First-principles data

According to PBEsol ΔSCF on r2SCAN+rVV10 geometries, a Nb atom (bonded to 5 F, and to O of the surface) of intact adsorbed NbF5 on SiO2(101) (α-cristobalite, single SiOH: 4.9 nm⁻²) (at a coverage of 0.61/nm²) (remark: not checked against measurements; less sure, as electrons probably drifted into a level that the hole pulls down; less sure for a transition metal in a compound) has a ΔBE(Nb 3d5/2) vs. gas-phase NbF5 (reference Nb bonded to 5 F) of -1.30 eV.

According to DFT (PBEsol), oxygen atoms randomly occupying nitrogen lattice sites in TaN (space group Fm-3m, no. 225) (5.8 defects per 100 lattice sites, i.e. 12% of the N sublattice) (remark: the perfect host distorts too; many defects may have changed form on relaxing; a cell changed shape, which a film might not allow; not fully relaxed) has a smallest nearest-neighbour separation between oxygen atoms of 2.39 Å, a shortest O–N distance of 2.48 Å, a shortest O–Ta distance of 2.05 Å, a smallest nearest-neighbour separation between nitrogen atoms of 2.57 Å, a shortest N–Ta distance of 2.02 Å and a smallest nearest-neighbour separation between tantalum atoms of 2.75 Å.

At the r2SCAN + harmonic transition-state theory level, an additional O atom in a-Ti37Al27C36 (mean across supercells, quantum tunneling not included) (remark: not checked against measurements; the glass itself settled at a site, which makes this unsure; a site's energy may be too low, if the glass itself settled; a most stable site has a host atom moved to another place, and a lower one may have been missed; for H in metallic glasses such barriers are mostly above the measured ones; a learned potential made the glass; may be off by several orders of magnitude) shows a log₁₀[D(25 °C)/(m²/s)] of -33.9, a log₁₀[D(100 °C)/(m²/s)] of -28.5 and a log₁₀[D(400 °C)/(m²/s)] of -18.8.

At the B2GP-PLYP-D3(BJ)//ωB97X-D3(BJ) level, the gas-phase ion-pair formation e⁻ + MoO2H2 → MoO2H⁺ (rearranged) + H⁻ + e⁻ (remark: not checked against measurements) shows a thermochemical threshold at 0 K of 10.71 eV.

According to HSE06 ΔSCF on r2SCAN geometries, a Pb-for-Si substitution in beta-Si3N4 (space group P63/m, no. 176) (charge 0, atom: N with 2 Si at 1.69 Å and 1 Pb at 2.04 Å, 2.0 Å from the defect) (remark: such values missed their lab check) has a N 1s XPS chemical shift vs. the equivalent site in the defect-free crystal of -0.43 eV and a N 1s binding energy minus its site-averaged value in the defect-free lattice of -0.33 eV.

According to DFT (PBEsol), substitutional La at the Hf site in an amorphous HfO2 stack between W(110) electrodes with 6.2 extra O/nm² (2.7 Å from the electrode surface plane at interface 1, coordinated by 7 O, 8.8×10¹³ cm⁻²) (remark: one site in one model; includes a wider rearrangement of the stack; not checked against measurements) has a formation energy for an electron chemical potential equal to the electrode Fermi level, using double-hcp La and hcp Hf as elemental references of -0.54 eV.

According to r2SCAN meta-GGA, Mo diffusing by the vacancy mechanism in Al3Sc (space group Pm-3m, no. 221) (replacing aluminum, with an aluminum-site vacancy as its partner) (remark: this method missed its lab check) has an activation energy for diffusion with a frozen-in vacancy concentration of 1.91 eV.

According to optB88-vdW//rev-vdW-DF2, the (10-11) face of Pd2Si (space group P-62m, no. 189) (outer planes as cut: Si/PdSi/Si/Pd at depths of 0.0/0.5/1.0/1.2 Å) (remark: not checked against measurements) has a work function Φ of 4.94 eV. When Pd2Si (P-62m) is measured, the work function is 5.1 eV (approximate mid-value of reported values).

At the r2SCAN meta-GGA level, a C-for-Si substitution in PtSi (space group Pnma, no. 62) (remark: not checked against measurements; the crystal distorts easily, so it may depend on the cell) shows a relative formation energy of C (most stable site = 0) under extreme Pt-rich conditions, at which a native defect forms at no energy cost of 2.06 eV, a relative formation energy of C (most stable site = 0) under extreme Si-rich conditions, at which a native defect forms at no energy cost of 3.17 eV and a formation energy above that of the most favorable C site, for chemical potentials at the middle of their allowed range of 2.61 eV.

According to r2SCAN+rVV10, Ca-doped polar orthorhombic ZrO2 (Pca2₁) with Ca on 6.25% of cation sites and charge-compensating vacancies on 3.12% of O sites (no applied stress, one SQS realization with cell contents Zr30Ca2O62) (remark: not checked against measurements; the polar phase is strongly distorted) has an a-axis lattice parameter of 5.221 Å, a b of 5.091 Å and a lattice parameter c of 5.134 Å.

At the ωB97M-V/C-PCM//B3LYP-D4 level, NH3-promoted aqueous Si–Cl hydrolysis in Si(SiH3)3–Cl (a model cluster for Si after halogen etching) (explicit solvation by 3 further H2O, 1 mol dm⁻³ etchant, by an associative mechanism) (remark: this method missed its lab check; rough, as its top isn't a saddle) shows a maximum Gibbs energy rise from the reactants or any minimum to a later transition state at 25 °C of 34.0 kJ/mol and a log10 k (Eyring, per bond, k in s⁻¹, 25 °C, 1 M etchant) of 6.8.

At the RPBE//rev-vdW-DF2 level, the reaction TiHCpCl2* → TiCpCl2* + H* on Al-terminated Al3Ti(110) (remark: this method puts whole depositions too far uphill) shows a reaction energy for separately adsorbed reactants and products of 0.08 eV.

According to DLPNO-CCSD(T)/CBS//B3LYP-D4 plus ωB97M-V/SMD solvation, Si–C bond cleavage in the SiC or SiCO cluster model Si(OH)3-CH2SiH3 by F⁻ in aqueous solution (1 further explicit water, etchant at 1 mol/L, associative path) (remark: this method missed its lab check; with so few waters the separated reactants lie too high, so the etchant seems too reactive) has a ΔGRC relative to isolated reactants (T = 25 °C) of -11.3 kJ/mol, a Gibbs free energy of the first transition state (Si-F bond formation) relative to the separated reactants at 25 °C of 12.6 kJ/mol, a G(adduct intermediate) − G(separated reactants) at 25 °C of -0.8 kJ/mol, a G_rel(TS2) at 25 °C (Si–C bond rupture and H transfer, separated reactants = 0) of 88.0 kJ/mol and a free energy of the product complex with respect to the isolated reactants at 25 °C of -86.9 kJ/mol.

According to HSE06-D3//r2SCAN+rVV10, dicobalt hexacarbonyl tert-butylacetylene adsorbed on Si(100)-(2×1), with one Cl on each dimer atom (non-dissociative adsorption, θ = 0.42 nm⁻²) (remark: not checked against measurements) has an adsorption energy, defined as E(adsorbate/surface) − E(surface) − E(free adsorbate) of -0.67 eV.

According to HSE06 hybrid DFT, Y on Mg's site in MgO (space group Fm-3m) (charge +1) has an Y-O bond length (6 nearest O atoms) of 2.18 Å and an Y–O bond-stretching force constant (6 nearest O neighbours) of 6.6 eV/Å².

According to r2SCAN meta-GGA, a Hf-for-C substitution in 3C-SiC (net charge +2, off-centre Hf in the optimised geometry, akin to an interstitial with an adjacent vacancy) has a Hf displacement from the ideal lattice site of 1.33 Å.

According to r2SCAN+rVV10, epitaxial Ag strained to the in-plane lattice of Ta(100) (3 monolayers) has an E_vac − EF of 4.26 eV, a shortest bond from the contact layer to a substrate Ta atom of 2.88 Å, a Bader charge per atom in the first layer of -0.44 e, an absolute Hirshfeld spin moment per atom of the top layer of 0.00 Bohr magnetons and a d-band center of the topmost atomic layer (EF = 0) of -4.12 eV.

According to transition-state theory on optB88-vdW//r2SCAN+rVV10, (dimethylamino)trimethylsilane adsorbed on disordered RuO2 layer on Ru(0001), with 3.8 OH per nm² (a model of ruthenium's native oxide) (1.57 nm² cell) (remark: not checked against measurements; includes a change of the surface's moments; includes a rearrangement of the surface; its electronic state is in doubt; one patch of a glass that a learned potential made) has an Arrhenius activation energy for molecular desorption (250 °C) of 1.35 eV, a log10 k_des (k_des in s⁻¹) for desorption of the intact molecule at 150 °C of 3.7, a log10 k_des (k_des in s⁻¹) for desorption of the intact molecule at 250 °C of 6.8, a log10 k_des (k_des in s⁻¹) for desorption of the intact molecule at 350 °C of 8.8 and a log10 k_des (k_des in s⁻¹) for desorption of the intact molecule at 450 °C of 10.3.

At the PBE0-D3(BJ)//ωB97X-D3(BJ) (ωB97X-V for some structures) level, the pre-reaction complex of the gas-phase oxidative addition Ni(PF3)3 + SiH2Cl2 → NiH(SiHCl2)(PF3)3 (singlet spin state) (remark: not checked against measurements) shows a ΔH_298 with respect to the isolated reactants of -47.5 kJ/mol.

According to HSE06 on r2SCAN+rVV10 geometries, Fe-doped m-ZrO2 (P21/c), 18.8 cat% Fe, with 4.69% compensating O vacancies (no applied stress, one SQS realization with cell contents Zr26Fe6O61) (remark: not checked against measurements; an electronic state is unsure) has a HOMO offset relative to the polar orthorhombic Pca2_1 phase, with levels aligned at the anions of -0.03 eV and an E_CBM − E_CBM(polar Pca21 phase), aligned at the anions of -0.04 eV.

At the scalar-relativistic r2SCAN level, the isolated neutral N–Se diatomic system (lowest potential curve found, separated-atom asymptote set to zero) (remark: not checked against measurements) shows an interatomic potential energy U(r) at r = 0.125 Å of 11203.9 eV, an interatomic potential energy U(r) at r = 0.15 Å of 8062.1 eV, an interatomic potential energy U(r) at r = 0.2 Å of 4611.6 eV, an interatomic potential energy U(r) at r = 0.25 Å of 2937.6 eV, an interatomic potential energy U(r) at r = 0.3 Å of 1999.2 eV and an interatomic potential energy U(r) at r = 0.35 Å of 1368.0 eV.

At the r2SCAN+rVV10 level, the reaction Hf(NEtMe)4 → C12H31HfN4* + H* (by C-H scission; Hf(NEtMe)4 = tetrakis(ethylmethylamido)hafnium) at a full inhibitor layer of acetylacetone (enol) (bound by Hacac → C5H7O2* + ½ H2; 2.5 per nm²), less one molecule per cell, on bare Ru(0001) surface (1.57 nm² supercell) shows a Bader atomic charge of the Ru atom taking part in the reaction, at the transition state of 0.00 e, a Bader atomic charge of the C atom taking part in the reaction, at the transition state of 0.52 e and a Bader atomic charge of the H atom taking part in the reaction, at the transition state of -0.21 e.

At the harmonic transition-state theory on rev-vdW-DF2 level, H transfer from adsorbed cyclo[CCCH2CHCHCHCHCH] to the Si-terminated IrSi(011) surface (indexed with b < a < c) to form adsorbed cyclo[CCCHCHCHCHCHCH] (remark: this method missed its lab check on barriers; the barrier may be far too high, as the path may not begin at the reactant's lowest pose) shows a log10 of the forward rate constant in s⁻¹ at 200 °C of -0.6, a log10 of the forward rate constant in s⁻¹ at 300 °C of 1.9, a log10 of the forward rate constant in s⁻¹ at 400 °C of 3.7 and a log10(k_rev/s⁻¹) at 300 °C, per site at unit coverages of 5.2.

According to CCSD(T)//ωB97X-D3(BJ), the gas-phase dissociative electron attachment e⁻ + InMe2(NMe2) → InMe(NMe2)⁻ + CH3 (remark: not checked against measurements) has a thermochemical threshold at 0 K of 1.08 eV.

According to HSE06 hybrid DFT, Sn substituting for In near the a-Al2O3/a-In3GaZn2O8 interface (depth in a-Al2O3 = 0.0 Å, relative to interface 1) (remark: one site in one model; shallow levels aren't counted) has a charge state stable throughout the band gap of amorphous In3GaZn2O8 of 1 e.

According to DFT (PBEsol), the band of the bend of OH bonded to two Hf (the highest in wavenumber of 5 such; one mode per cell) at the reacting site after the step O-H* + HfCl4 → O-HfCl3* + HCl on hydroxylated monoclinic HfO2(-111), with 2.3 terminal OH and 2.3 bridging OH per nm² (1.3 nm² cell) (remark: not checked against measurements; the product may have lower forms; rough, from few k-points) has an absolute IR intensity A per cell (E ∥ surface, both directions summed) of 100 km/mol.

At the HSE06 hybrid DFT level, a-In-Ga-O (In:Ga = 1:2) containing an O_i defect (peroxide-type site, coordination in charge state 0: O_a (Ga 1.95 Å, In 2.18 Å), O_b (In 2.14 Å, In 2.15 Å)) (remark: a learned potential made the glass; not checked against measurements, and a related check on crystals missed; the RPA puts such levels lower in energy; one site in one model; includes a lasting rearrangement of the glass) shows a trap depth Ec − Et (0/2−) of 0.97 eV.

At the r2SCAN-D4//ωB97X-D3(BJ) level, the appearance of H⁺ from gaseous SiH3F under electron impact (co-products: SiH2F + 2 e⁻) (remark: not checked against measurements) shows a thermochemical threshold at 0 K of 17.40 eV.

According to r2SCAN meta-GGA, InP (space group F-43m, no. 216) (pure shear stress on the (110) plane in the [001] direction) has a minimum eigenvalue of the acoustic tensor at 26.2% shear strain of 2.6 GPa.

According to transition-state theory on PBE0-D3(BJ), the gas-phase reaction WCl4 + H2 → WHCl3 + HCl (remark: not checked against measurements; oxidative addition wasn't searched) has a common logarithm of the pseudo-unimolecular rate constant in s⁻¹ at 200 °C with the co-reactant at 100 Pa of -7.0, a common logarithm of the pseudo-unimolecular rate constant in s⁻¹ at 300 °C with the co-reactant at 100 Pa of -4.9 and a common logarithm of the pseudo-unimolecular rate constant in s⁻¹ at 400 °C with the co-reactant at 100 Pa of -3.4.

According to r2SCAN+rVV10, a short-circuited Ir(111)/Hf0.5Zr0.5O2(111)/Ir(111) capacitor with the film in the ferroelectric Pca2_1 phase (8 cation layers, ordered alloy, fcc Ir strained to match the film, abrupt interfaces, single domain, polarization referenced to cubic fluorite, layers numbered along the polarization direction) (remark: not checked against measurements) has a N(EF) in cation plane 7 of 0.0041 per eV per cation and a N(EF) in cation plane 8 of 0.073 per eV per cation.

According to HSE06 ΔSCF, a Si atom (bonded to 4 N at 1.71 to 1.78 Å; 5.9 Å from the defect's centre; 5.0 Å into the amorphous Si3N4 from the interface at the N face (000-1) of Al0.25Ga0.75N) at interstitial H (charge +1; 1.5 Å into the amorphous Si3N4 from the interface at the metal face (0001) of Al0.25Ga0.75N) in a stack of Si3N4 on the polar faces of Al0.25Ga0.75N (remark: atoms' shifts narrowly missed their lab check; one small model of the interface; the frozen core made Si's shifts 12% too large in test molecules) has a Si 2p core-level shift (CLS) referenced to the same atom in the defect-free cell of 0.24 eV.